Simulation summary

formula & symmetry & theory & result \\
\hline
La$_2$Ir$_4$Ga$_3$Sn & P-4m2, #115 & DFT (r2SCAN) & electron occupation of the 5d subshell per lanthanum atom 2.0; centroid of the occupied La 5d PDOS (E$_F$ = 0) -2.95 eV; electron occupation of the 4f subshell per lanthanum atom 0.2; centroid of the occupied La 4f PDOS (E$_F$ = 0) -1.95 eV; electron occupation of the 5d subshell per iridium atom 8.1; centroid of the occupied Ir 5d PDOS (E$_F$ = 0) -2.61 eV \\
Cr$_4$Mn & C2/m, #12 & DFT (r2SCAN) & electron occupation of the 3d subshell per chromium atom 5.0; centroid of the occupied Cr 3d PDOS (E$_F$ = 0) -2.59 eV; electron occupation of the 3d subshell per manganese atom 5.6; centroid of the occupied Mn 3d PDOS (E$_F$ = 0) -3.47 eV \\
Bi$_7$O$_5$F$_{11}$ & C2, #5 & DFT (r2SCAN) & electron occupation of the 6s subshell per bismuth atom 1.8; centre of gravity of the occupied Bi 6s states with respect to the top of the valence band -7.39 eV; electron occupation of the 6p subshell per bismuth atom 1.2; centre of gravity of the occupied Bi 6p states with respect to the top of the valence band -3.32 eV; electron occupation of the 2p subshell per oxygen atom 5.0; centre of gravity of the occupied O 2p states with respect to the top of the valence band -1.82 eV \\
Y$_2$Pd$_2$Sn & Cmmm, #65 & DFT (r2SCAN) & electron occupation of the 5p subshell per tin atom 3.0; centroid of the occupied Sn 5p PDOS (E$_F$ = 0) -2.43 eV \\